GaN(10$\bar{1}$0), otherwise clean, with a single In in the closest top site of the same kind not bonded to the site, reaction CH3* + H* → CH4(g) (recombinative desorption) at two bonded surface atoms (Ga-CH3 and N-H), in-plane supercell area 1.32 nm²; transition-state theory on HSE06-D3(BJ)//r²SCAN+rVV10 (remark: r2SCAN+rVV10 missed its lab check on barriers); decadic logarithm of the kinetic constant for passing over the barrier, k in s⁻¹, at 700 °C 1.1; decadic logarithm of the kinetic constant for passing over the barrier, k in s⁻¹, at 900 °C 3.2; decadic logarithm of the kinetic constant for passing over the barrier, k in s⁻¹, at 1100 °C 4.6
α-cristobalite SiO2(101) with 4.9 single silanols per nm², C atom (in C3H7O2V; bonded to H, O and 2 C) of the adsorbed product of the step O-VO(OiPr)2* + H → O-VO(OiPr)* + iPrOH (earlier: VO(OiPr)3 binds at O-H and loses OiPr as iPrOH), coverage 0.61 per nm²; r²SCAN ΔSCF on r²SCAN+rVV10 geometries (remark: not checked against measurements; the product may have lower forms); core-level C 1s binding-energy shift (relative to C bonded to H, O and 2 C in gaseous VO(OiPr)3) -0.44 eV; initial-state part of the C 1s shift (relative to C bonded to H, O and 2 C in gaseous VO(OiPr)3) 0.07 eV; final-state (screening) part of the C 1s shift (relative to C bonded to H, O and 2 C in gaseous VO(OiPr)3) -0.51 eV
[Ga(C$_{7}$H$_{4}$O$_{3}$)(H$_{2}$O)$_{4}$]⁺ cation in water, octahedral, singlet, ligand bound by 1 carboxyl O and 1 phenolic O; ligand, in any protonation state: salicylate; B3LYP-D4/C-PCM with no outer waters; harmonic wavenumber of the highest-frequency mode 3800 cm-1
InGaZnO4, recoiling O atom, layered, Ga/Zn-ordered structure, axes b < a < c, bonded to 1 Ga and 3 In, 182-atom cell at 0 K, kicked about 3° off [100], 62° from pointing at a bonded neighbour, on a line that passes 0.9 Å from the In atom 3.9 Å ahead, one trajectory after a recoil of 14.3 eV; PBEsol on r²SCAN geometries (remark: not checked against measurements; may be off, as a trajectory didn't conserve energy well; may depend on the k-points and the cell's size); trajectory maximum of E$_{pot}$ − E$_{pot}$(perfect crystal) 9.56 eV
rutile TiO2 (P42/mnm), Mg on Ti's site, net spin 1 μB at charge -1 and 0 μB at charge -2; HISS + one-dimensional multiphonon theory with HSE06 coupling (remark: one charge is never the lowest (negative U); depends on the cell's size; other routes probably dominate; such values missed their lab check badly, and real capture can be far faster); electron capture cross section by direct multiphonon emission at 300 K for the defect in charge state -1 3.8e-23 cm²
the aqueous cleavage of the Hf-O bond of Hf(OH)3-OHf(OH)3 (a cluster model of HfO2) by HF2⁻, 6 further explicit waters, etchant at 1 mol/L, a path on which the metal first binds the new group; LC-ωPBE-D3(BJ)/SMD//B3LYP-D4 (remark: this method missed its lab check; includes the metal's uptake of water; the metal may hold too few waters; forms with a further bridge, which can be much lower, were left out); reactant-complex free energy at 25 °C, referenced to the free reactants -132.9 kJ/mol; ΔG$_{TS1}$ relative to the sum of the isolated reactants (Hf–F bond making, T = 25 °C) -96.6 kJ/mol; Gibbs free energy at 25 °C of intermediate Int1 (after the metal binds a new ligand other than water, before bond cleavage) referenced to the infinitely separated reactants -154.2 kJ/mol; free energy of the second transition state (formation of the Hf–F bond) relative to the isolated reactants at 25 °C -128.7 kJ/mol; G$_{rel}$ of intermediate 2 after coordination of a new non-water ligand to the metal and before bond cleavage (25 °C, reference: separated reactants) -189.4 kJ/mol; TS3 free energy vs. free reactants (Hf-O bond rupture, 25 °C) -131.9 kJ/mol
cubic indium phosphide (No. 216), migration of the tin interstitial, path: the lowest for long-range travel, charge 0; DFT-HSE06 (remark: a rival form or path lies close; the same calculation in r2SCAN missed its lab check); migration volume (positive if pressure raises the barrier) -0.1 Å³; rate of change of the diffusion barrier with equibiaxial tensile strain in the (001) plane, lowest value over orientations -40 meV/%; maximum ∂E$_{m}$/∂ε$_{biax}$ over orientations, (001) plane, tensile strain positive 21 meV/%; smallest signed change in migration barrier per unit tensile strain over all orientations, uniaxial stress along [110] -38 meV/%; upper limit over orientations of the slope of hopping barrier versus tensile strain, uniaxial loading along [110] 10 meV/%
hydroxyl-terminated hexagonal La$_{2}$O$_{3}$(0001) with a surface OH density of 10.0 nm⁻², O atom (bonded to H and C, and to La of the surface; donating an H bond to O) of intact adsorbed MeOH, adsorbed at an areal density of 0.83/nm²; HSE06 ΔSCF on r²SCAN+rVV10 geometries (remark: not checked against measurements; one of several forms of this termination; the surface is metastable, as it has a lower form; a bond of the surface opens; a little less sure, as it converged slowly); O 1s XPS chemical shift referenced to gaseous methanol (O bonded to H and C) -2.71 eV
hydroxylated β-Ga2O3(010), with 5.8 terminal OH and 5.8 bridging OH per nm², reaction O-H* + O-ZnEt* → (O)2Zn* + C2H6 (later ligand exchange; following O-H* + ZnEt2 → O-ZnEt* + C2H6; the grafted Zn is bonded to one O and two OH of the surface), 1.37 nm² cell; transition-state theory on RPBE//r²SCAN+rVV10 (remark: r2SCAN+rVV10 missed its lab check on barriers; a higher saddle may lie on the way); decadic logarithm of the kinetic constant for passing over the barrier, k in s⁻¹, at 100 °C -6.5; decadic logarithm of the kinetic constant for passing over the barrier, k in s⁻¹, at 200 °C -2.5; decadic logarithm of the kinetic constant for passing over the barrier, k in s⁻¹, at 300 °C 0.0; decadic logarithm of the kinetic constant for passing over the barrier, k in s⁻¹, at 400 °C 1.9
gas-phase dissociative electron attachment e⁻ + LaEt2(NH2) → LaEt2 + NH2⁻; PBE0-D3(BJ)//ωB97X-D3(BJ) (remark: not checked against measurements); thermodynamic threshold (T = 0 K) 3.40 eV
reaction Ir(CH2CHCHCH2)(Cp)* → Ir(CH2CHCHCH2)* + (Cp)* on Ir(111) precovered with 1.9 (Cp) per nm², slab cell with a surface area of 1.61 nm²; harmonic transition-state theory on optB88-vdW//rev-vdW-DF2 (remark: the same calculation in rev-vdW-DF2 missed its lab check on clean surfaces' barriers; the layer has a lower arrangement that the search missed; DFT didn't follow the whole path; may be too fast, as any rise to the separated fragments isn't counted); log10 of the forward rate coefficient in s⁻¹ at 200 °C 2.8; log10 of the forward rate coefficient in s⁻¹ at 300 °C 4.7; log10 of the forward rate coefficient in s⁻¹ at 400 °C 6.0
vacant O site in amorphous Ga–Zn oxide (Ga:Zn = 5:1), Fermi energy at E$_{C}$, chemical potential set by ½O$_{2}$; HISS (remark: a learned potential made the glass; not checked against measurements); σ(E$_{f}$) over sites, q = +2 0.66 eV
dissociation of surface-bound SiH$_{2}$N(C(CH$_{3}$)(NCH$_{3}$))(CH$_{3}$) into surface-bound N,N'-dimethylacetamidinate (Me-amd) and SiH$_{2}$ on Ni/Si-terminated NiSi(010) (axes b < a < c), Me-amd: N,N'-dimethylacetamidinate; harmonic transition-state theory on optB88-vdW//rev-vdW-DF2 (remark: the same calculation in rev-vdW-DF2 missed its lab check on barriers); log10 of the forward rate coefficient in s⁻¹ at 200 °C 8.2; log10 of the forward rate coefficient in s⁻¹ at 300 °C 9.0; log10 of the forward rate coefficient in s⁻¹ at 400 °C 9.6; log10 k$_{b}$ (s⁻¹ per site, unit coverages) at 300 °C 2.1
bare Cu(111), band of the symmetric Cu-C stretch of C bonded to three Cu and O (mixed with the motion of the slab's own bonds; skeletal bend at Cu bonded to C and 9 Cu; one mode per cell) at the reacting site after the step Mo(CO)6 → Mo(CO)5* + CO*, 0.9 nm² cell; DFT-PBEsol (remark: the product may have lower forms); mean bond length ⟨r⟩ of the stretching bonds 2.000 Å
fluorinated wurtzite ZnO(10$\bar{1}$0) slab, 11.9 F per nm², surface Zn atom (bonded to 3 O and 2 F; 1.4 Å below the adsorbate-free surface's top heavy atom) beside intact adsorbed aniline, adsorbed at an areal density of 0.75/nm²; r²SCAN on r²SCAN+rVV10 geometries (remark: the surface is metastable, as it has a lower form; a bond of the surface opens); ground-state partial charge on Zn from Bader analysis 1.40 e; Bader charge on Zn in the core-hole state, including the charge of the hole 1.99 e
germanium dangling bond with two Si back-bonds and one Ge back-bond near the SiO$_{2}$/Si$_{0.5}$Ge$_{0.5}$(001) interface, Si$_{0.5}$Ge$_{0.5}$ relaxed, 0.5 Å into the Si0.5Ge0.5 from interface 2, total charge 0, reaction: Ge-H + HCl → Ge-Cl + H2; HISS (remark: one path at one site in one model; not checked against measurements); E$_{TS}$ − [E(neutral passivated site) + E(HCl, gas)] 1.93 eV; relative energy of the final state (zero = neutral passivated site alone + HCl gas) 0.71 eV; total-energy change from separated reactants to separated products 0.03 eV
amorphous oxide with a metal composition of In:Ga:Zn = 2:1:1, O atom (bonded to 1 In, 2 Ga and 1 Zn; 2.76 Å from the defect) at an O vacancy holding one H (charge -1; as H on metal; the missing O was bonded to 2 In and 1 Ga; nearest metals In at 2.0 Å, In at 2.1 Å, Ga at 2.1 Å, Zn at 2.7 Å and Zn at 3.2 Å); DFT-r2SCAN (remark: not checked against measurements; a learned potential made the glass; it may ionize in a larger cell; metals trap two of the electrons, and in HSE06 such forms are almost never as stable as charge +1; without the cell's charged background, about 0.2 eV higher per unit of positive charge; with the core hole its sign may differ); O 1s BE shift (initial state only) vs. mean O BE of the defect-free film 0.79 eV; initial-state contribution to the O 1s binding energy shift, referenced to the same atom with no defect present 0.10 eV
bixbyite indium oxide, indium-site cobalt (CoIn), S$_{6}$ In site, +1 charge, spin-polarized with 1 unpaired electron(s), phonon–carrier scattering neglected, defect density 1e20 cm⁻³; r²SCAN + T-matrix and Boltzmann transport (remark: this method missed its lab check on dopants that give free carriers; leaves out scattering by the defect's spin or reorientation; the change in the bonds probably reaches beyond the atoms calculated); mean rate of pure mass-difference scattering of phonons by defects at 0.5 THz 0.0037 ns⁻¹; mean rate of pure mass-difference scattering of phonons by defects at 1 THz 0.056 ns⁻¹; mean rate of pure mass-difference scattering of phonons by defects at 1.5 THz 0.29 ns⁻¹; mean rate of pure mass-difference scattering of phonons by defects at 2 THz 0.97 ns⁻¹; mean rate of pure mass-difference scattering of phonons by defects at 3 THz 9.7 ns⁻¹; mean rate of pure mass-difference scattering of phonons by defects at 4 THz 22 ns⁻¹
antipolar o-ZrO$_{2}$ (Pbca) with 6.25% Pr cation substitution compensated by 1.56% vacancies on the O sublattice, stress-free, Zr$_{30}$Pr$_{2}$O$_{63}$ SQS supercell, one configuration; r²SCAN+rVV10 (remark: not checked against measurements); min(a$_{pc}$, b$_{pc}$, c$_{pc}$) 5.058 Å; intermediate edge length of the pseudocubic cell 5.123 Å; longest pseudocubic lattice parameter 5.285 Å
reaction H$_{2}$* + Br* → HBr* + H* on Hf/N-terminated HfN(100); optB88-vdW//rev-vdW-DF2 (remark: the same calculation in rev-vdW-DF2 missed its lab check; a lower path, on which other bonds change too, may exist; freeing the products takes more than this barrier; the path's real top is probably higher; probably too high; only an estimate, as no saddle converged; a reactant or product has no intact minimum); activation energy relative to the separately adsorbed reactants 1.93 eV
α-alumina, defect pair of oxygen-site carbon and aluminum-site yttrium (CO–YAl), charge 0, spin 1, about C1 symmetry, nucleus: Al with 5 O at 1.86 to 1.99 Å and 1 C at 1.96 Å, 1.96 Å from the atom with the most spin; r²SCAN on HSE06 geometries; ²⁷Al C$_{Q}$ -8.76 MHz; site spin magnetisation (Voronoi-cell integration) 0.041 electrons
zirconium disilicide (No. 63), V_Zr–Cl complex, 3 Zr and 7 Si around the Cl atom, Si of the host moved out of lattice position; DFT-r2SCAN; Bader charge on Cl -0.74 e; chlorine atomic volume V from Bader partitioning 18.8 Å³
B1 magnesium oxide, defect pair of magnesium-site titanium and a vacancy on the magnesium sublattice (TiMg–VMg), charge -1, spin 1/2, about Cs symmetry, nucleus: O with 1 Ti at 2.00 Å and 4 Mg at 2.00 to 2.11 Å, 2.0 Å from the atom with the most spin; PBEsol on HSE06 geometries; isotropic hyperfine parameter a for ¹⁷O 3.23 MHz; electron–nuclear dipolar coupling constant T for ¹⁷O (A∥ = A$_{iso}$ + 2T) -4.03 MHz; oxygen-17 quadrupole coupling constant (QCC) 1.14 MHz; site spin magnetisation (Voronoi-cell integration) 0.023 electrons
Si₂=N• dangling bond with added F near the polar-face Si$_{3}$N$_{4}$/GaN interface, depth 5.4 Å in a-Si$_{3}$N$_{4}$ from interface 1 with the Ga face (0001) of GaN; DFT-HSE06 (remark: one site in one model; the passivant doesn't stay bonded at the defect; the defect moves or rebonds away from this site); net spin moment of the cell at charge -1 1 μB; minimum bond length at the F atom (F–Si bond), charge state -1 1.597 Å; net atomic charge on the F atom from IAO population analysis, charge state -1 -0.53 e; largest local magnetic moment by Hirshfeld analysis, on N, charge state -1 0.64 μB